Simulation summary

| Crystal | System | Method | Remark | Result |
|---|---|---|---|---|
| monoclinic (P21/c) ZrO2 with La on 3.12% of the cation sites, Ga on 3.12% of the cation sites and compensating vacancies on 1.56% of the O sites | stress-free, one quasi-random Zr30LaGaO63 cell | LDA | - | mean static permittivity (at fixed strain) 20.0; lowest principal static permittivity (at fixed strain) 16.9; middle principal static permittivity (at fixed strain) 21.0; highest principal static permittivity (at fixed strain) 22.2 |
| LaAlO3 (perovskite) | (110) film at 0% biaxial strain, space group C2/c, pseudocubic axes a ≤ b, single domain at 0 K and fixed strain | LDA | not checked against measurements; its symmetry isn't settled | mean static permittivity 25.4; static permittivity normal to the film 26.6; static permittivity along a 25.5; static permittivity along b 25.5; static permittivity along c 25.4 |
| vacancy-compensated Y-doped Hf0.5Zr0.5O2 (monoclinic, P21/c) with 6.25% Y on cation sites and 1.56% vacancies on O sites | clamped to the polar phase's (001) plane at -2% biaxial strain, in its own lowest orientation, one quasi-random Hf15Zr15Y2O63 cell | r2SCAN | not checked against measurements | mean static permittivity (at fixed strain) 17.6; static permittivity normal to the film (at fixed strain, with its long axis along the film's normal and its twofold axis in the film's plane) 15.5; mean optical permittivity 4.64; lowest principal static permittivity (at fixed strain) 15.1; middle principal static permittivity (at fixed strain) 18.5; highest principal static permittivity (at fixed strain) 19.2 |
| Ce-doped monoclinic ZrO2 (P21/c) with 6.25% of cation sites substituted | clamped to the polar phase's (111) plane at +3% biaxial strain, in its own lowest orientation, one quasi-random Zr30Ce2O64 cell | LDA | not checked against measurements | mean static permittivity (at fixed strain) 22.1; static permittivity normal to the film (at fixed strain, with its long axis at about 55° to the film's normal, its twofold axis at about 55° to the film's normal and the normal within its obtuse angle) 22.2; mean optical permittivity 5.60; lowest principal static permittivity (at fixed strain) 18.5; middle principal static permittivity (at fixed strain) 23.0; highest principal static permittivity (at fixed strain) 24.7 |
| polar Pca2₁ Hf0.5Zr0.5O2 containing Sc on 12.5% of cation sites together with compensating O-site vacancies on 3.12% of O sites | (001) film at 0% biaxial strain, one quasi-random Hf14Zr14Sc4O62 cell | PBEsol | not checked against measurements | mean static permittivity (at fixed strain) 28.1; static permittivity normal to the film (at fixed strain) 36.7; mean optical permittivity 5.22; static permittivity along the long axis a (at fixed strain) 21.3; static permittivity along b (at fixed strain) 26.4; static permittivity along the polar axis c (at fixed strain) 36.7 |
| Ti-doped monoclinic ZrO2 (P21/c) with 6.25% of cation sites substituted | clamped to the polar phase's (001) plane at +2% biaxial strain, in its own lowest orientation, one quasi-random Zr30Ti2O64 cell | r2SCAN+rVV10 | not checked against measurements | mean static permittivity (at fixed strain) 21.0; static permittivity normal to the film (at fixed strain, with its long axis in the film's plane and its twofold axis in the film's plane) 24.5; mean optical permittivity 4.96; lowest principal static permittivity (at fixed strain) 17.0; middle principal static permittivity (at fixed strain) 21.4; highest principal static permittivity (at fixed strain) 24.6 |
| polar orthorhombic (Pca21) Hf0.5Zr0.5O2 with Ge on 6.25% of the cation sites | (111) film at 0% biaxial strain, one quasi-random Hf15Zr15Ge2O64 cell | r2SCAN+rVV10 | not checked against measurements | mean static permittivity (at fixed strain) 24.1; static permittivity normal to the film (at fixed strain) 25.0; mean optical permittivity 4.85; static permittivity along the long axis a (at fixed strain) 19.4; static permittivity along b (at fixed strain) 26.4; static permittivity along the polar axis c (at fixed strain) 26.5 |
| rutile TiO2 | (101) film clamped to the lattice of IrO2, space group P21/c, the ideal rutile cell's axes, single domain at 0 K and fixed strain | LDA | the same calculation in r2SCAN+rVV10 missed its lab check; functionals disagree over twofold along one direction; undoped rutile TiO2 comes out much too soft | mean static permittivity 200; static permittivity normal to the film 262; static permittivity along a 208; static permittivity along b 133; static permittivity along c 260 |
| Gd,Ce-codoped m-HfO2 (P21/c), 6.25% Gd and 3.12% Ce per cation site, compensating V_O on 1.56% of O sites | stress-free, one quasi-random Hf29Gd2CeO63 cell | PBEsol | - | mean static permittivity (at fixed strain) 19.0; lowest principal static permittivity (at fixed strain) 16.1; middle principal static permittivity (at fixed strain) 19.7; highest principal static permittivity (at fixed strain) 21.3 |
| vacancy-compensated Er-doped Hf0.5Zr0.5O2 (monoclinic, P21/c) with 18.8% Er on cation sites and 4.69% vacancies on O sites | stress-free, one quasi-random Hf13Zr13Er6O61 cell | HSE06 | - | mean static permittivity (at fixed strain) 17.3; lowest principal static permittivity (at fixed strain) 15.4; middle principal static permittivity (at fixed strain) 17.8; highest principal static permittivity (at fixed strain) 18.7 |
| Ruddlesden-Popper Sr3Ti2O7 with 1 Ca for Sr in 2 formula units | stress-free, space group P1, the ideal Ruddlesden-Popper cell's axes a ≤ b, single domain at 0 K and fixed strain | r2SCAN+rVV10 with PBEsol's Born charges and ε∞ | this method missed its lab check; the cell is polar, so this may be a frozen ferroelectric's response | mean static permittivity 88.3; static permittivity along a 134; static permittivity along b 100; static permittivity along c 30.5 |
| tetragonal (P42/nmc) Hf0.5Zr0.5O2 with Al on 12.5% of the cation sites and Ta on 12.5% of the cation sites | stress-free, one quasi-random Hf12Zr12Al4Ta4O64 cell | LDA | the same calculation in r2SCAN+rVV10 missed its lab check; the tetragonal cell is distorted, and is tetragonal only on average | mean static permittivity (at fixed strain) 26.8; lowest principal static permittivity (at fixed strain) 17.5; middle principal static permittivity (at fixed strain) 28.3; highest principal static permittivity (at fixed strain) 34.6 |
| Ruddlesden-Popper Sr2TiO4 supercell (4 f.u.) in which Ba replaces 1 of the Sr atoms | stress-free, space group P4mm, the ideal Ruddlesden-Popper cell's axes a ≤ b, single domain at 0 K and fixed strain | r2SCAN+rVV10 with PBEsol's Born charges and ε∞ | this method missed its lab check | mean static permittivity 64.3; static permittivity along a 86.6; static permittivity along b 86.6; static permittivity along c 19.7 |
| t-ZrO2:Al (P42/nmc) with 6.25% Al on the cation sublattice and 1.56% charge-compensating V_O on the O sublattice | clamped to the polar phase's (111) plane at +3% biaxial strain, in its own lowest orientation, one quasi-random Zr30Al2O63 cell | PBEsol | the same calculation in r2SCAN+rVV10 missed its lab check; the tetragonal cell is distorted, and is tetragonal only on average | mean static permittivity (at fixed strain) 41.2; static permittivity normal to the film (at fixed strain, with its fourfold axis at about 55° to the film's normal) 30.2; lowest principal static permittivity (at fixed strain) 20.3; middle principal static permittivity (at fixed strain) 35.5; highest principal static permittivity (at fixed strain) 67.7 |
| Pb-doped rutile TiO2 with 2 Pb replacing Ti and 2 O vacancies per 8 formula units | lowest arrangement found, stress-free, space group Cm, the ideal rutile cell's axes a ≤ b, single domain at 0 K and fixed strain | r2SCAN+rVV10 with PBEsol's Born charges and ε∞ | this method missed its lab check; the rutile cell is probably only metastable; the rutile cell is partly reconstructed; the cell is polar, so this may be a frozen ferroelectric's response; undoped rutile TiO2 comes out much too soft | mean static permittivity 53.2; static permittivity along a 60.6; static permittivity along b 60.6; static permittivity along c 38.5 |
| monoclinic (P21/c) Hf0.5Zr0.5O2 with Ti on 6.25% of the cation sites | clamped to the polar phase's (001) plane at 0% biaxial strain, in its own lowest orientation, one quasi-random Hf15Zr15Ti2O64 cell | LDA | not checked against measurements | mean static permittivity (at fixed strain) 19.6; static permittivity normal to the film (at fixed strain, with its long axis along the film's normal and its twofold axis in the film's plane) 15.9; mean optical permittivity 5.31; lowest principal static permittivity (at fixed strain) 15.6; middle principal static permittivity (at fixed strain) 20.9; highest principal static permittivity (at fixed strain) 22.2 |
| tetragonal Hf0.5Zr0.5O2:Y,P (P42/nmc, 9.38% Y and 9.38% P relative to all cations) | stress-free, one quasi-random Hf13Zr13Y3P3O64 cell | HSE06 | the same calculation in r2SCAN+rVV10 missed its lab check; the tetragonal cell is distorted, and is tetragonal only on average | mean static permittivity (at fixed strain) 36.1; lowest principal static permittivity (at fixed strain) 25.4; middle principal static permittivity (at fixed strain) 30.0; highest principal static permittivity (at fixed strain) 52.9 |
| tetragonal (P42/nmc) ZrO2 with Sc on 6.25% of the cation sites and compensating vacancies on 1.56% of the O sites | clamped to the polar phase's (111) plane at -2% biaxial strain, in its own lowest orientation, one quasi-random Zr30Sc2O63 cell | r2SCAN | the same calculation in r2SCAN+rVV10 missed its lab check | mean static permittivity (at fixed strain) 42.1; static permittivity normal to the film (at fixed strain, with its fourfold axis at about 55° to the film's normal) 53.2; lowest principal static permittivity (at fixed strain) 19.2; middle principal static permittivity (at fixed strain) 38.9; highest principal static permittivity (at fixed strain) 68.3 |
| vacancy-compensated Pb-doped ZrO2 (monoclinic, P21/c) with 6.25% Pb on cation sites and 3.12% vacancies on O sites | stress-free, one quasi-random Zr30Pb2O62 cell | LDA | - | mean static permittivity (at fixed strain) 21.2; lowest principal static permittivity (at fixed strain) 17.9; middle principal static permittivity (at fixed strain) 21.5; highest principal static permittivity (at fixed strain) 24.3 |
| NaNbO3 (perovskite) | stress-free, space group R3c, pseudocubic axes a ≤ b ≤ c, single domain at 0 K and fixed strain | PBEsol | the same calculation in r2SCAN+rVV10 missed its lab check; functionals give different space groups; the cell is polar, so this may be a frozen ferroelectric's response | mean static permittivity 52.3; static permittivity along a 52.5; static permittivity along b 52.2; static permittivity along c 52.2 |
| polar orthorhombic (Pca21) HfO2 with Sc on 12.5% of the cation sites and Nb on 12.5% of the cation sites | stress-free, one quasi-random Hf24Sc4Nb4O64 cell | r2SCAN+rVV10 | - | mean static permittivity (at fixed strain) 23.1; static permittivity along the long axis a (at fixed strain) 20.7; static permittivity along b (at fixed strain) 25.0; static permittivity along the polar axis c (at fixed strain) 23.8 |
| O-deficient orthorhombic Pca2_1 ZrO2 with uncompensated vacancies on 3.12% of the O sites | (111) film at +2% biaxial strain, Zr32O62 cell | LDA | not checked against measurements | mean static permittivity (at fixed strain) 26.7; static permittivity normal to the film (at fixed strain) 25.9; mean optical permittivity 6.12; static permittivity along the long axis a (at fixed strain) 23.0; static permittivity along b (at fixed strain) 28.8; static permittivity along the polar axis c (at fixed strain) 28.4 |
| LaLuO3 (perovskite) | (001) film at -1% biaxial strain, space group P21/m, pseudocubic axes a ≤ b, single domain at 0 K and fixed strain | PBEsol | not checked against measurements | mean static permittivity 30.4; static permittivity normal to the film 30.3; static permittivity along a 25.8; static permittivity along b 35.1; static permittivity along c 30.2 |
| m-phase Hf0.5Zr0.5O2 (P21/c), Sn dopant at 6.25% of cation sites, non-charge-compensated O vacancies at 3.12% of O sites | stress-free, one quasi-random Hf15Zr15Sn2O62 cell | r2SCAN | not checked against measurements | mean static permittivity (at fixed strain) 20.0; mean optical permittivity 4.90; lowest principal static permittivity (at fixed strain) 17.0; middle principal static permittivity (at fixed strain) 20.8; highest principal static permittivity (at fixed strain) 22.3 |
| tetragonal ZrO2:In,Nb (P42/nmc, 3.12% In and 3.12% Nb relative to all cations) | stress-free, one quasi-random Zr30InNbO64 cell | PBEsol | the same calculation in r2SCAN+rVV10 missed its lab check | mean static permittivity (at fixed strain) 56.9; lowest principal static permittivity (at fixed strain) 19.6; middle principal static permittivity (at fixed strain) 73.8; highest principal static permittivity (at fixed strain) 77.5 |
| Ce-substituted Pca2₁ HfO2, 6.25% of cation sites | (111) film at -1% biaxial strain, one quasi-random Hf30Ce2O64 cell | LDA | not checked against measurements | mean static permittivity (at fixed strain) 21.9; static permittivity normal to the film (at fixed strain) 22.5; mean optical permittivity 5.34; static permittivity along the long axis a (at fixed strain) 19.5; static permittivity along b (at fixed strain) 23.9; static permittivity along the polar axis c (at fixed strain) 22.2 |
| t-HfO2 (space group P42/nmc) co-doped with 6.25% Al and 3.12% Ce on cation sites plus 1.56% compensating V_O per O site | stress-free, one quasi-random Hf29Al2CeO63 cell | PBEsol | the same calculation in r2SCAN+rVV10 missed its lab check; the tetragonal cell is distorted, and is tetragonal only on average | mean static permittivity (at fixed strain) 30.9; lowest principal static permittivity (at fixed strain) 21.3; middle principal static permittivity (at fixed strain) 33.6; highest principal static permittivity (at fixed strain) 37.8 |
| NaTaO3 (perovskite) | (001) film at +1% biaxial strain, space group P21/m, pseudocubic axes a ≤ b, single domain at 0 K and fixed strain | LDA | the same calculation in r2SCAN+rVV10 missed its lab check; the soft mode is very sensitive to the pseudopotentials | mean static permittivity 193; static permittivity normal to the film 88.0; static permittivity along a 215; static permittivity along b 276; static permittivity along c 88.4 |
| vacancy-compensated Sr-doped HfO2 (monoclinic, P21/c) with 3.12% Sr on cation sites and 1.56% vacancies on O sites | clamped to the polar phase's (111) plane at +2% biaxial strain, in its own lowest orientation, one quasi-random Hf31SrO63 cell | PBEsol | not checked against measurements | mean static permittivity (at fixed strain) 19.3; static permittivity normal to the film (at fixed strain, with its long axis at about 55° to the film's normal, its twofold axis at about 55° to the film's normal and the normal within its obtuse angle) 20.4; mean optical permittivity 5.05; lowest principal static permittivity (at fixed strain) 16.1; middle principal static permittivity (at fixed strain) 20.7; highest principal static permittivity (at fixed strain) 21.1 |
| vacancy-compensated Al-doped HfO2 (monoclinic, P21/c) with 6.25% Al on cation sites and 1.56% vacancies on O sites | clamped to the polar phase's (111) plane at -2% biaxial strain, in its own lowest orientation, one quasi-random Hf30Al2O63 cell | PBEsol | not checked against measurements; the monoclinic phase is strongly distorted | mean static permittivity (at fixed strain) 20.8; static permittivity normal to the film (at fixed strain, with its long axis at about 55° to the film's normal, its twofold axis at about 55° to the film's normal and the normal within its acute angle) 19.6; mean optical permittivity 4.84; lowest principal static permittivity (at fixed strain) 15.1; middle principal static permittivity (at fixed strain) 20.5; highest principal static permittivity (at fixed strain) 26.8 |
| t-HfO2:Mg (P42/nmc) with 9.38% Mg on the cation sublattice and 4.69% charge-compensating V_O on the O sublattice | stress-free, one quasi-random Hf29Mg3O61 cell | LDA | the same calculation in r2SCAN+rVV10 missed its lab check; the tetragonal cell is distorted, and is tetragonal only on average; nearer to cubic than to tetragonal | mean static permittivity (at fixed strain) 25.6; lowest principal static permittivity (at fixed strain) 23.8; middle principal static permittivity (at fixed strain) 24.3; highest principal static permittivity (at fixed strain) 28.6 |
| polar orthorhombic (Pca21) HfO2 with Dy on 6.25% of the cation sites and compensating vacancies on 1.56% of the O sites | stress-free, one quasi-random Hf30Dy2O63 cell | r2SCAN | - | mean static permittivity (at fixed strain) 21.8; static permittivity along the long axis a (at fixed strain) 19.2; static permittivity along b (at fixed strain) 23.2; static permittivity along the polar axis c (at fixed strain) 22.9 |